Computed values

Compound  Method  Mo-I distance in the transition state (breaking bond) [Å]  I-Si distance in the transition state (forming bond) [Å]  Magnitude of the transition state's imaginary frequency (rigid slab) [cm-1]  Net Bader charge on the adsorbate in the transition state [e]  Zero-point correction to the forward barrier [eV]
step in which adsorbed MoO2I2 and adsorbed Si react to give adsorbed MoO2I and adsorbed SiI on Mo(110)  rev-vdW-DF2  3.89  2.59  33  -2.45  -0.03